At the HSE06 ΔSCF on r2SCAN geometries level, Mg on Zr's site next to Nb on Zr's site in monoclinic ZrO2 (P21/c) (charge -1, atom: Nb with 7 O at 1.85 to 2.34 Å, part of the defect) (remark: such values missed their lab check, which had only other elements) shows a Nb 3d core-level shift with respect to Nb_Zr in the +1 charge state of -0.50 eV.
According to HSE06 ΔSCF on r2SCAN geometries, the complex formed by substitutional niobium on the hafnium site and substitutional yttrium on the hafnium site (Nb<sub>Hf</sub>–Y<sub>Hf</sub>) in baddeleyite-type hafnium oxide (charge 0, atom: Nb with 7 O at 1.89 to 2.25 Å, part of the defect) (remark: such values missed their lab check, which had only other elements) has a Nb 3d core-level shift with respect to Nb_Hf in the +1 charge state of -0.31 eV.
At the PBEsol ΔSCF on r2SCAN geometries level, the complex formed by substitutional nitrogen on the sulfur site and substitutional niobium on the tungsten site (N<sub>S</sub>–Nb<sub>W</sub>) in tungstenite (tungsten disulfide) (P6<sub>3</sub>/mmc) (2H polytype, at the measured lattice, charge 0, atom: Nb with 1 N at 2.03 Å and 5 S at 2.45 to 2.48 Å, part of the defect) (remark: such values missed their lab check, which had only other elements) shows a Nb 3d core-level shift with respect to Nb_W in the -1 charge state of 0.42 eV.